Simulation summary

PoHgSe2 in C2/m, two-dimensional structure, 3-layer stack; r2SCAN+D3(BJ); electron affinity χ: 4.31 eV
cotunnite-type MnF2, (001) slab, d_slab = 6.9 Å; DFT (PBEsol) (remark: not the ground state); electron affinity χ: 3.69 eV
SrMg2O3 in Immm, (010) slab, d_slab = 8.3 Å; hybrid DFT (HSE06); electron affinity χ: 1.37 eV
Rb2CuVS4 in Fddd, (010) slab, d_slab = 9.9 Å; DFT (r2SCAN); electron affinity χ: 3.92 eV
MgPb2S2Se in P-3m1, (10-10) slab, d_slab = 14.0 Å; HISS; electron affinity χ: 3.87 eV
Mg2SeTe in R3m, (11-20) slab, d_slab = 19.7 Å; revTPSS; electron affinity χ: 3.39 eV
Ga3NP2 in Imm2, (010) surface, 10.9 Å film; HSEsol; electron affinity χ: 4.59 eV
Al5NP3As in Imm2, (010) slab, d_slab = 5.7 Å; DFT (r2SCAN); electron affinity χ: 5.10 eV